When K$_2$AgVCl$_6$ (10$\bar{1}$0) (space group P$\bar{3}$m1) (17.8 Å film) is calculated with DFT-r2SCAN, the magnetization M is 0.20 μ_B/atom. When $\mathrm{Pb_{Si}}$ (4-fold site) in Ca$_2$Ni$_4$AlSi$_3$ (space group C222) (1 in 9) is calculated with DFT-HSE06 (remark: doubtful: the cells may differ in a second way, such as a distortion that only some of them made, so their differences needn't come from the stated change), the electronic density of states near the Fermi level (within about 0.4 eV) is 0.429 states/eV per atom. We ran DD-r2SCANH on Cs$_2$Hg$_3$I$_8$ (space group P1) and found that its calculated largest eigenvalue gap in the neighborhood of the Fermi level is 3.324 eV and its calculated energy gap between occupied and unoccupied states is 3.324 eV. We ran DFT-HSE06 on La$_2$YAg$_6$Al$_6$ (space group Fmmm) and found that its electronic density of states near the Fermi level (within about 0.4 eV) is 0.443 states/eV per atom and its energy relative to the composition-weighted average of YAg$_2$Al$_2$ and LaAg$_2$Al$_2$ in their I4/mmm forms is 0.733 meV atom⁻¹. We ran rev-vdW-DF2 on MoSeTe (space group P6$_3$mc) and found that its unit cell dimension a is 3.418 angstrom, its c-axis lattice parameter is 13.50 angstrom, its crystal density is 7.356 g/cm³, its nearest-neighbor distance averaged over all atoms is 2.610 angstrom and its average interlayer spacing is 6.748 angstrom. We ran DFT-r2SCAN on neutral $\mathrm{Br_{Pb}}$ (site 1 of 2) in CsNaPb$_2$Br$_6$ (space group R3) (40-atom cell, from the pure elements) (remark: doubtful) and found that its formation energy E$_f$ is 4.08 eV. We ran DFT-r2SCAN on $\mathrm{As_{Te}}$ in MgHgTe$_2$ (space group I$\bar{4}$2d) (1 in 20) and found that its unit cell dimension a is 6.479 angstrom, its c-axis lattice parameter is 13.04 angstrom, its ⟨d⟩ from the doped site to its 4 NNs is 2.571 angstrom and its change in average atomic volume is -1.133 %. We ran optB86b-vdW on anticotunnite Mg$_2$Si (001) (4.0 Å film) (remark: doubtful: it includes the strain energy of another functional's geometry) and found that its surface energy is 0.83 J/m2. When Sb substituting for Te in a sheet of Mo2SSe2Te (12.5% Sb) is calculated with DFT-r2SCAN (remark: doubtful), the VBM depth below vacuum is 5.52 eV. We ran TPSS on neutral $\mathrm{Sb_{i}}$ in Ra$_2$MgSb$_2$ (space group Ibam) (30-atom cell, from the pure elements) (remark: doubtful: it includes the strain energy of another functional's geometry) and found that its formation energy E$_f$ is 1.72 eV. When $\mathrm{I_{Te}}$ (site 3 of 3) in MgZn$_2$Te$_3$ (space group Cc) (1 in 18) is calculated with r2SCAN+D3(BJ), the substitution energy E$_{sub}$ is 1.52 eV. When $\mathrm{Cd_{Ga}}$ (8-fold site) in Ti$_4$VGa$_3$ (space group I4/mmm) (1 in 12) is calculated with r2SCAN+SOC, the substitution energy E$_{sub}$ is 1.68 eV.